First-principles data

Compound & System & Method & Remark & Result \\
\hline
near-interfacial (V_O + NH) defect in a-SiO2/a-InGaZnO4 heterostructure model 2 & z = 6.6 Å into amorphous InGaZnO4, with z = 0 at interface 1 & HSE06 & one site in one model; the glass itself may hold the carrier; the passivant doesn't stay bonded at the defect; this method missed its lab check & transition level above valence band of amorphous InGaZnO4 (+2/+1) 0.66 eV; transition level above valence band of amorphous InGaZnO4 (+1/0) 0.81 eV \\
V_O–S complex near the a-Al2O3/a-InGaZnO4 interface & z = 0.4 Å into amorphous Al2O3, with z = 0 at interface 2 & HSE06 & one site in one model; the glass itself may hold the carrier; includes a wider rearrangement of the stack; this method missed its lab check & transition level above valence band of amorphous InGaZnO4 (+2/0) 2.61 eV \\